Pm2GeI2 (space group P-3m1, No. 164) | HSE06 (remark: 4f levels left out) | computed Eg: 0.40 eV
Ca2Cu4SnSb3 (space group P-4m2, No. 115) | r2SCAN | computed Eg: 0.00 eV
Tl3Mn2HfSe6 (space group C2/m) | r²SCAN+rVV10 | computed Eg: 0.00 eV
CuCoF4 (space group I4/mcm, No. 140) | HSE06 | computed Eg: 3.88 eV
CuFeAlO4 (space group P2_1, No. 4) | HSE06 | computed Eg: 3.23 eV
Ca5Pa3N8 (space group R-3m) | r2SCAN | computed Eg: 0.00 eV
SrCoF4 (space group Ama2, No. 40) | HSE06 | computed Eg: 4.98 eV
Sc4RhGa2Al (space group R-3m, No. 166) | r2SCAN | computed Eg: 0.00 eV
NpCu5Al7 (space group Imm2) | r2SCAN | computed Eg: 0.00 eV
Y17Al12 (space group I-43m, No. 217) | r2SCAN | computed Eg: 0.00 eV
Na2Ca3CeSe6 (space group C2/m) | HSE06 | computed Eg: 1.92 eV
Sr2Pd3O8 (space group R-3m, No. 166) | HSE06 | computed Eg: 2.34 eV
Na2MnTiF8 (space group Cmmm) | HSE06 | computed Eg: 2.87 eV
KNaIrBr6 (space group P312, No. 149) | r²SCAN+rVV10 | computed Eg: 0.00 eV
MnPO4 (space group C2/c, No. 15) | HSE06 | computed Eg: 3.31 eV
C17H14FIO2S (space group P-1, No. 2) | HSE06 | computed Eg: 3.51 eV
CoNb2S6 (space group P-1, No. 2) | HSE06 | computed Eg: 0.26 eV
V4OF11 (space group P1, No. 1) | HSE06 | computed Eg: 2.78 eV
RbTl2CdCl5 (space group Immm) | HSE06 | computed Eg: 4.05 eV
AgInPoSe (space group I2_12_12_1, No. 24) | HSE06 | computed Eg: 0.46 eV
CdZn2O3 (space group Cc, No. 9) | HSE06 | computed Eg: 1.72 eV
Nb4Rh5Bi5 (space group I-4, No. 82) | HSE06 | computed Eg: 1.22 eV
TbCo2B2 (space group I4/mmm, No. 139) | r2SCAN (remark: 4f levels left out) | computed Eg: 0.00 eV
HfMoGa6 (space group P4/mmm, No. 123) | r2SCAN | computed Eg: 0.00 eV